crystal; case; method; remark; result
gaseous AlMe2(OH2); name: aquadimethylaluminium; G0W0@ωB97X-D3(BJ)//ωB97X-D3(BJ); not checked against measurements; "E_B of occupied level 1 (numbered from the HOMO, degenerate levels grouped) 6.3 eV; E_B of occupied level 2 (numbered from the HOMO, degenerate levels grouped) 9.4 eV; E_B of occupied level 3 (numbered from the HOMO, degenerate levels grouped) 9.7 eV; E_B of occupied level 4 (numbered from the HOMO, degenerate levels grouped) 11.3 eV; E_B of occupied level 5 (numbered from the HOMO, degenerate levels grouped) 11.8 eV; E_B of occupied level 6 (numbered from the HOMO, degenerate levels grouped) 13.2 eV"
gaseous TiCp(OMe); name: (cyclopentadienyl)(methoxo)titanium; G0W0@ωB97X-D3(BJ)//ωB97X-D3(BJ); not checked against measurements; "E_B of occupied level 1 (numbered from the HOMO, degenerate levels grouped) 6.1 eV; E_B of occupied level 2 (numbered from the HOMO, degenerate levels grouped) 7.0 eV; E_B of occupied level 3 (numbered from the HOMO, degenerate levels grouped) 9.0 eV; E_B of occupied level 4 (numbered from the HOMO, degenerate levels grouped) 10.2 eV; E_B of occupied level 5 (numbered from the HOMO, degenerate levels grouped) 13.2 eV; E_B of occupied level 6 (numbered from the HOMO, degenerate levels grouped) 13.2 eV"
gaseous CF2ClCF2Cl; name: 1,2-dichlorotetrafluoroethane; G0W0@ωB97X-D3(BJ)//ωB97X-D3(BJ); -; "E_B of occupied level 1 (numbered from the HOMO, degenerate levels grouped) 12.6 eV; E_B of occupied level 2 (numbered from the HOMO, degenerate levels grouped) 12.9 eV; E_B of occupied level 3 (numbered from the HOMO, degenerate levels grouped) 13.1 eV; E_B of occupied level 4 (numbered from the HOMO, degenerate levels grouped) 13.3 eV; E_B of occupied level 5 (numbered from the HOMO, degenerate levels grouped) 13.8 eV; E_B of occupied level 6 (numbered from the HOMO, degenerate levels grouped) 15.5 eV"
gaseous SiHCl2I; name: dichloroiodosilane; G0W0@ωB97X-D3(BJ)//ωB97X-D3(BJ); -; "E_B of occupied level 1 (numbered from the HOMO, degenerate levels grouped) 10.4 eV; E_B of occupied level 2 (numbered from the HOMO, degenerate levels grouped) 11.7 eV; E_B of occupied level 3 (numbered from the HOMO, degenerate levels grouped) 12.3 eV; E_B of occupied level 4 (numbered from the HOMO, degenerate levels grouped) 12.7 eV; E_B of occupied level 5 (numbered from the HOMO, degenerate levels grouped) 13.9 eV; E_B of occupied level 6 (numbered from the HOMO, degenerate levels grouped) 14.7 eV"
gaseous La(iPr-fmd); name: (N,N'-diisopropylformamidinato)lanthanum; G0W0@ωB97X-D3(BJ)//ωB97X-D3(BJ); "not checked against measurements; a ground state's spin is unsure"; "E_B of occupied level 1 (numbered from the HOMO, degenerate levels grouped) 4.7 eV; E_B of occupied level 2 (numbered from the HOMO, degenerate levels grouped) 8.2 eV; E_B of occupied level 3 (numbered from the HOMO, degenerate levels grouped) 10.2 eV; E_B of occupied level 4 (numbered from the HOMO, degenerate levels grouped) 11.1 eV; E_B of occupied level 5 (numbered from the HOMO, degenerate levels grouped) 11.8 eV; E_B of occupied level 6 (numbered from the HOMO, degenerate levels grouped) 12.3 eV"
gaseous S(NH2)2; name: diamidosulfur; G0W0@ωB97X-D3(BJ)//ωB97X-D3(BJ); -; "E_B of occupied level 1 (numbered from the HOMO, degenerate levels grouped) 9.2 eV; E_B of occupied level 2 (numbered from the HOMO, degenerate levels grouped) 10.0 eV; E_B of occupied level 3 (numbered from the HOMO, degenerate levels grouped) 11.0 eV; E_B of occupied level 4 (numbered from the HOMO, degenerate levels grouped) 13.3 eV; E_B of occupied level 5 (numbered from the HOMO, degenerate levels grouped) 16.6 eV; E_B of occupied level 6 (numbered from the HOMO, degenerate levels grouped) 17.1 eV"
gaseous CuF; name: copper monofluoride; G0W0@ωB97X-D3(BJ)//ωB97X-D3(BJ); not checked against measurements; "E_B of occupied level 1 (numbered from the HOMO, degenerate levels grouped) 10.2 eV; E_B of occupied level 2 (numbered from the HOMO, degenerate levels grouped) 10.7 eV; E_B of occupied level 3 (numbered from the HOMO, degenerate levels grouped) 11.4 eV; E_B of occupied level 4 (numbered from the HOMO, degenerate levels grouped) 12.8 eV; E_B of occupied level 5 (numbered from the HOMO, degenerate levels grouped) 13.4 eV; E_B of occupied level 6 (numbered from the HOMO, degenerate levels grouped) 33.1 eV"
gaseous SnCp2; name: bis(cyclopentadienyl)tin; G0W0@ωB97X-D3(BJ)//ωB97X-D3(BJ); -; E_B of occupied level 1 (numbered from the HOMO, degenerate levels grouped) 8.0 eV
gaseous TiCl3(NH3); name: amminetrichlorotitanium; G0W0@ωB97X-D3(BJ)//ωB97X-D3(BJ); not checked against measurements; "E_B of occupied level 1 (numbered from the HOMO, degenerate levels grouped) 8.1 eV; E_B of occupied level 2 (numbered from the HOMO, degenerate levels grouped) 11.1 eV; E_B of occupied level 3 (numbered from the HOMO, degenerate levels grouped) 11.5 eV; E_B of occupied level 4 (numbered from the HOMO, degenerate levels grouped) 11.7 eV; E_B of occupied level 5 (numbered from the HOMO, degenerate levels grouped) 11.7 eV; E_B of occupied level 6 (numbered from the HOMO, degenerate levels grouped) 11.9 eV"
gaseous Ti(NEtMe)4; name: tetrakis(ethylmethylamido)titanium; G0W0@ωB97X-D3(BJ)//ωB97X-D3(BJ); not checked against measurements; "E_B of occupied level 1 (numbered from the HOMO, degenerate levels grouped) 7.6 eV; E_B of occupied level 2 (numbered from the HOMO, degenerate levels grouped) 8.1 eV; E_B of occupied level 3 (numbered from the HOMO, degenerate levels grouped) 8.3 eV; E_B of occupied level 4 (numbered from the HOMO, degenerate levels grouped) 10.6 eV; E_B of occupied level 5 (numbered from the HOMO, degenerate levels grouped) 10.6 eV; E_B of occupied level 6 (numbered from the HOMO, degenerate levels grouped) 12.1 eV"
gaseous BH2(NCO); name: (isocyanato)borane; G0W0@ωB97X-D3(BJ)//ωB97X-D3(BJ); -; "E_B of occupied level 1 (numbered from the HOMO, degenerate levels grouped) 11.3 eV; E_B of occupied level 2 (numbered from the HOMO, degenerate levels grouped) 12.3 eV; E_B of occupied level 3 (numbered from the HOMO, degenerate levels grouped) 14.1 eV; E_B of occupied level 4 (numbered from the HOMO, degenerate levels grouped) 15.8 eV; E_B of occupied level 5 (numbered from the HOMO, degenerate levels grouped) 16.6 eV; E_B of occupied level 6 (numbered from the HOMO, degenerate levels grouped) 17.9 eV"
gaseous Zr(OMe)4(NCMe); name: (acetonitrile)tetramethoxozirconium; G0W0@ωB97X-D3(BJ)//ωB97X-D3(BJ); not checked against measurements; "E_B of occupied level 1 (numbered from the HOMO, degenerate levels grouped) 9.3 eV; E_B of occupied level 2 (numbered from the HOMO, degenerate levels grouped) 9.5 eV; E_B of occupied level 3 (numbered from the HOMO, degenerate levels grouped) 10.0 eV; E_B of occupied level 4 (numbered from the HOMO, degenerate levels grouped) 10.5 eV; E_B of occupied level 5 (numbered from the HOMO, degenerate levels grouped) 13.3 eV; E_B of occupied level 6 (numbered from the HOMO, degenerate levels grouped) 14.0 eV"
gaseous GeF(OH); name: fluoro(hydroxo)germanium; G0W0@ωB97X-D3(BJ)//ωB97X-D3(BJ); -; "E_B of occupied level 1 (numbered from the HOMO, degenerate levels grouped) 11.2 eV; E_B of occupied level 2 (numbered from the HOMO, degenerate levels grouped) 12.5 eV; E_B of occupied level 3 (numbered from the HOMO, degenerate levels grouped) 13.3 eV; E_B of occupied level 4 (numbered from the HOMO, degenerate levels grouped) 14.8 eV; E_B of occupied level 5 (numbered from the HOMO, degenerate levels grouped) 16.6 eV; E_B of occupied level 6 (numbered from the HOMO, degenerate levels grouped) 18.8 eV"
gaseous GeClBr2; name: dibromochlorogermyl radical; G0W0@ωB97X-D3(BJ)//ωB97X-D3(BJ); not checked against measurements; "E_B of occupied level 1 (numbered from the HOMO, degenerate levels grouped) 9.4 eV; E_B of occupied level 2 (numbered from the HOMO, degenerate levels grouped) 11.1 eV; E_B of occupied level 3 (numbered from the HOMO, degenerate levels grouped) 11.4 eV; E_B of occupied level 4 (numbered from the HOMO, degenerate levels grouped) 11.6 eV; E_B of occupied level 5 (numbered from the HOMO, degenerate levels grouped) 11.9 eV; E_B of occupied level 6 (numbered from the HOMO, degenerate levels grouped) 11.9 eV"
gaseous Se(NHMe)2; name: bis(methylamido)selenium; G0W0@ωB97X-D3(BJ)//ωB97X-D3(BJ); -; "E_B of occupied level 1 (numbered from the HOMO, degenerate levels grouped) 8.6 eV; E_B of occupied level 2 (numbered from the HOMO, degenerate levels grouped) 9.2 eV; E_B of occupied level 3 (numbered from the HOMO, degenerate levels grouped) 10.2 eV; E_B of occupied level 4 (numbered from the HOMO, degenerate levels grouped) 11.8 eV; E_B of occupied level 5 (numbered from the HOMO, degenerate levels grouped) 13.4 eV; E_B of occupied level 6 (numbered from the HOMO, degenerate levels grouped) 14.2 eV"
gaseous YF3; name: yttrium trifluoride; G0W0@ωB97X-D3(BJ)//ωB97X-D3(BJ); not checked against measurements; "E_B of occupied level 1 (numbered from the HOMO, degenerate levels grouped) 13.8 eV; E_B of occupied level 2 (numbered from the HOMO, degenerate levels grouped) 14.3 eV; E_B of occupied level 3 (numbered from the HOMO, degenerate levels grouped) 14.7 eV; E_B of occupied level 4 (numbered from the HOMO, degenerate levels grouped) 32.1 eV; E_B of occupied level 5 (numbered from the HOMO, degenerate levels grouped) 34.2 eV; E_B of occupied level 6 (numbered from the HOMO, degenerate levels grouped) 35.1 eV"
gaseous BHFCl; name: chlorofluoroborane; G0W0@ωB97X-D3(BJ)//ωB97X-D3(BJ); -; "E_B of occupied level 1 (numbered from the HOMO, degenerate levels grouped) 12.5 eV; E_B of occupied level 2 (numbered from the HOMO, degenerate levels grouped) 13.0 eV; E_B of occupied level 3 (numbered from the HOMO, degenerate levels grouped) 13.8 eV; E_B of occupied level 4 (numbered from the HOMO, degenerate levels grouped) 16.8 eV; E_B of occupied level 5 (numbered from the HOMO, degenerate levels grouped) 17.1 eV; E_B of occupied level 6 (numbered from the HOMO, degenerate levels grouped) 17.7 eV"
gaseous PtI; name: platinum monoiodide; G0W0@ωB97X-D3(BJ)//ωB97X-D3(BJ); not checked against measurements; "E_B of occupied level 1 (numbered from the HOMO, degenerate levels grouped) 8.8 eV; E_B of occupied level 2 (numbered from the HOMO, degenerate levels grouped) 9.5 eV; E_B of occupied level 3 (numbered from the HOMO, degenerate levels grouped) 9.8 eV; E_B of occupied level 4 (numbered from the HOMO, degenerate levels grouped) 10.3 eV; E_B of occupied level 5 (numbered from the HOMO, degenerate levels grouped) 11.1 eV; E_B of occupied level 6 (numbered from the HOMO, degenerate levels grouped) 11.3 eV"
gaseous BH3(PH3); name: trihydrido(phosphine)boron; G0W0@ωB97X-D3(BJ)//ωB97X-D3(BJ); -; "E_B of occupied level 1 (numbered from the HOMO, degenerate levels grouped) 11.4 eV; E_B of occupied level 2 (numbered from the HOMO, degenerate levels grouped) 11.6 eV; E_B of occupied level 3 (numbered from the HOMO, degenerate levels grouped) 15.4 eV; E_B of occupied level 4 (numbered from the HOMO, degenerate levels grouped) 17.1 eV"
gaseous Ti(NHtBu)(OMe)3; name: (tert-butylamido)trimethoxotitanium; G0W0@ωB97X-D3(BJ)//ωB97X-D3(BJ); not checked against measurements; "E_B of occupied level 1 (numbered from the HOMO, degenerate levels grouped) 8.5 eV; E_B of occupied level 2 (numbered from the HOMO, degenerate levels grouped) 9.9 eV; E_B of occupied level 3 (numbered from the HOMO, degenerate levels grouped) 10.4 eV; E_B of occupied level 4 (numbered from the HOMO, degenerate levels grouped) 10.6 eV; E_B of occupied level 5 (numbered from the HOMO, degenerate levels grouped) 11.0 eV; E_B of occupied level 6 (numbered from the HOMO, degenerate levels grouped) 11.2 eV"
gaseous ScH(NMe2)2; name: bis(dimethylamido)hydridoscandium; G0W0@ωB97X-D3(BJ)//ωB97X-D3(BJ); not checked against measurements; "E_B of occupied level 1 (numbered from the HOMO, degenerate levels grouped) 8.2 eV; E_B of occupied level 2 (numbered from the HOMO, degenerate levels grouped) 8.4 eV; E_B of occupied level 3 (numbered from the HOMO, degenerate levels grouped) 9.2 eV; E_B of occupied level 4 (numbered from the HOMO, degenerate levels grouped) 10.9 eV; E_B of occupied level 5 (numbered from the HOMO, degenerate levels grouped) 12.8 eV; E_B of occupied level 6 (numbered from the HOMO, degenerate levels grouped) 13.1 eV"
gaseous GeO; name: germanium monoxide; G0W0@ωB97X-D3(BJ)//ωB97X-D3(BJ); -; "E_B of occupied level 1 (numbered from the HOMO, degenerate levels grouped) 11.1 eV; E_B of occupied level 2 (numbered from the HOMO, degenerate levels grouped) 11.3 eV; E_B of occupied level 3 (numbered from the HOMO, degenerate levels grouped) 15.6 eV"
gaseous Cu(NHMe); name: (methylamido)copper; G0W0@ωB97X-D3(BJ)//ωB97X-D3(BJ); not checked against measurements; "E_B of occupied level 1 (numbered from the HOMO, degenerate levels grouped) 7.6 eV; E_B of occupied level 2 (numbered from the HOMO, degenerate levels grouped) 9.0 eV; E_B of occupied level 3 (numbered from the HOMO, degenerate levels grouped) 10.2 eV; E_B of occupied level 4 (numbered from the HOMO, degenerate levels grouped) 10.5 eV; E_B of occupied level 5 (numbered from the HOMO, degenerate levels grouped) 11.5 eV; E_B of occupied level 6 (numbered from the HOMO, degenerate levels grouped) 13.3 eV"
gaseous TeEtCl; name: chloro(ethyl)tellurium; G0W0@ωB97X-D3(BJ)//ωB97X-D3(BJ); -; E_B of occupied level 1 (numbered from the HOMO, degenerate levels grouped) 8.2 eV
gaseous ZnMe(iBu); name: isobutyl(methyl)zinc; G0W0@ωB97X-D3(BJ)//ωB97X-D3(BJ); -; E_B of occupied level 1 (numbered from the HOMO, degenerate levels grouped) 9.0 eV
gaseous SiOI2; name: diiodooxosilicon; G0W0@ωB97X-D3(BJ)//ωB97X-D3(BJ); -; "E_B of occupied level 1 (numbered from the HOMO, degenerate levels grouped) 10.3 eV; E_B of occupied level 2 (numbered from the HOMO, degenerate levels grouped) 10.8 eV; E_B of occupied level 3 (numbered from the HOMO, degenerate levels grouped) 10.9 eV; E_B of occupied level 4 (numbered from the HOMO, degenerate levels grouped) 10.9 eV; E_B of occupied level 5 (numbered from the HOMO, degenerate levels grouped) 11.3 eV; E_B of occupied level 6 (numbered from the HOMO, degenerate levels grouped) 12.3 eV"
gaseous GeH2(PMe3); name: dihydrido(trimethylphosphine)germanium; G0W0@ωB97X-D3(BJ)//ωB97X-D3(BJ); -; "E_B of occupied level 1 (numbered from the HOMO, degenerate levels grouped) 7.6 eV; E_B of occupied level 2 (numbered from the HOMO, degenerate levels grouped) 9.9 eV; E_B of occupied level 3 (numbered from the HOMO, degenerate levels grouped) 10.2 eV; E_B of occupied level 4 (numbered from the HOMO, degenerate levels grouped) 12.7 eV; E_B of occupied level 5 (numbered from the HOMO, degenerate levels grouped) 14.4 eV; E_B of occupied level 6 (numbered from the HOMO, degenerate levels grouped) 14.9 eV"
gaseous GaMe(SiMe3); name: methyl(trimethylsilyl)gallium; G0W0@ωB97X-D3(BJ)//ωB97X-D3(BJ); not checked against measurements; "E_B of occupied level 1 (numbered from the HOMO, degenerate levels grouped) 6.6 eV; E_B of occupied level 2 (numbered from the HOMO, degenerate levels grouped) 8.6 eV; E_B of occupied level 3 (numbered from the HOMO, degenerate levels grouped) 9.1 eV; E_B of occupied level 4 (numbered from the HOMO, degenerate levels grouped) 10.9 eV; E_B of occupied level 5 (numbered from the HOMO, degenerate levels grouped) 12.3 eV; E_B of occupied level 6 (numbered from the HOMO, degenerate levels grouped) 12.9 eV"
gaseous SiF(OMe)2; name: fluorodimethoxosilicon; G0W0@ωB97X-D3(BJ)//ωB97X-D3(BJ); not checked against measurements; "E_B of occupied level 1 (numbered from the HOMO, degenerate levels grouped) 8.7 eV; E_B of occupied level 2 (numbered from the HOMO, degenerate levels grouped) 11.5 eV; E_B of occupied level 3 (numbered from the HOMO, degenerate levels grouped) 12.0 eV; E_B of occupied level 4 (numbered from the HOMO, degenerate levels grouped) 12.3 eV; E_B of occupied level 5 (numbered from the HOMO, degenerate levels grouped) 12.5 eV; E_B of occupied level 6 (numbered from the HOMO, degenerate levels grouped) 12.9 eV"
gaseous Co(OAc)2; name: bis(acetato)cobalt; G0W0@ωB97X-D3(BJ)//ωB97X-D3(BJ); not checked against measurements; "E_B of occupied level 1 (numbered from the HOMO, degenerate levels grouped) 10.2 eV; E_B of occupied level 2 (numbered from the HOMO, degenerate levels grouped) 10.5 eV; E_B of occupied level 3 (numbered from the HOMO, degenerate levels grouped) 10.5 eV; E_B of occupied level 4 (numbered from the HOMO, degenerate levels grouped) 11.3 eV; E_B of occupied level 5 (numbered from the HOMO, degenerate levels grouped) 11.4 eV; E_B of occupied level 6 (numbered from the HOMO, degenerate levels grouped) 11.6 eV"
gaseous VCl3(OSiMe3); name: trichloro(trimethylsiloxo)vanadium; G0W0@ωB97X-D3(BJ)//ωB97X-D3(BJ); not checked against measurements; "E_B of occupied level 1 (numbered from the HOMO, degenerate levels grouped) 9.3 eV; E_B of occupied level 2 (numbered from the HOMO, degenerate levels grouped) 11.1 eV; E_B of occupied level 3 (numbered from the HOMO, degenerate levels grouped) 11.2 eV; E_B of occupied level 4 (numbered from the HOMO, degenerate levels grouped) 11.3 eV; E_B of occupied level 5 (numbered from the HOMO, degenerate levels grouped) 11.7 eV; E_B of occupied level 6 (numbered from the HOMO, degenerate levels grouped) 12.4 eV"
gaseous WCl3(OH); name: trichloro(hydroxo)tungsten; G0W0@ωB97X-D3(BJ)//ωB97X-D3(BJ); not checked against measurements; "E_B of occupied level 1 (numbered from the HOMO, degenerate levels grouped) 8.2 eV; E_B of occupied level 2 (numbered from the HOMO, degenerate levels grouped) 11.6 eV; E_B of occupied level 3 (numbered from the HOMO, degenerate levels grouped) 12.0 eV; E_B of occupied level 4 (numbered from the HOMO, degenerate levels grouped) 12.2 eV; E_B of occupied level 5 (numbered from the HOMO, degenerate levels grouped) 12.7 eV; E_B of occupied level 6 (numbered from the HOMO, degenerate levels grouped) 12.8 eV"